DFT results

Task: estimate the AM05 result for Cu₃Zr₂Zn [P3̄m1] (remark: doubtful: it includes the strain energy of another functional's geometry).
Answer: CuZr–CuZn mixing energy (Pm3̄m endmembers as reference) -54.31 meV atom⁻¹